Computed values

Formula & Space group & System & Method & Remark & Result \\
\hline
rutile TiO2 & P42/mnm, tetragonal & Au(Ti) defect, total spin moment of 0 μB in the -1 charge state and 1 μB in the -2 charge state & HSE06 hybrid DFT & depends on the cell's size; a lower state was found; such energies were too low in their lab check & vertical emission energy if radiative (electron capture at charge -1) 0.11 eV; vertical photoionization energy (electron release from charge -2) 2.21 eV \\
HfZrO4 & Pc & Fe on Hf's site, net spin 4 μB at charge +2 and 5 μB at charge +1, in a metastable form at charge +2 & r2SCAN meta-GGA & the same atoms are lower as another defect; may be a broken-symmetry spin state; the spin is unsure; a lower electronic state was found; such energies were too low in their lab check & vertical emission energy if radiative (electron capture at charge +2) 2.79 eV \\